Simulation summary

U$_{3}$Rh$_{3}$Sb$_{4}$ in I$\bar{4}$3d, #220 by r2SCAN → mean Bader basin volume (U) 21.4 Å³, mean Bader basin volume (Rh) 20.0 Å³, mean Bader basin volume (Sb) 25.5 Å³
BaCoNpO$_{6}$ in P312, #149 by r2SCAN+U → mean Bader basin volume (Ba) 26.1 Å³, mean Bader basin volume (Co) 7.3 Å³, mean Bader basin volume (Np) 13.4 Å³, mean Bader basin volume (O) 14.9 Å³
La$_{2}$Pd$_{3}$Al in P6$_{3}$/mmc, #194 by r2SCAN → mean Bader charge (La) 1.28 e, mean Bader charge (Pd) -1.16 e, mean Bader charge (Al) 0.90 e
Y3ZnGa3 in C2/m by r2SCAN → elastic constant (C46) 3.1 GPa